DFT results

## cesium aluminum molybdate (space group #164), neutral vacant molybdenum site, supercell size: 36 atoms
r2SCAN results
net spin magnetic moment per cell: 6 μ_B
largest atomic spin magnetic moment: 1.538 μ_B

## Rb2Sn2O3 (space group R-3m), neutral Rb vacancy (site 2 of 2), 28-atom cell
PBEsol results
remark: doubtful: the moment doesn't fit the electron count, so bands are partly filled on this k-mesh
net spin magnetic moment per cell: 0.748 μ_B
largest atomic spin magnetic moment: 0.039 μ_B

## NNa<sub>3</sub>O<sub>3</sub> (space group #108), fluorine at the oxygen position (2-fold site), x_F = 8.33%
LDA results
net spin magnetic moment per cell: 1 μ_B
largest atomic spin magnetic moment: 0.278 μ_B

## ordered Cd<sub>0.4</sub>Zn<sub>0.6</sub>S (space group #8), thallium at the cadmium position (site 1 of 2), 1 in every 6 substituted
revPBE results
remark: doubtful: the moment doesn't fit the electron count, so bands are partly filled on this k-mesh
net spin magnetic moment per cell: 0.778 μ_B
largest atomic spin magnetic moment: 0.170 μ_B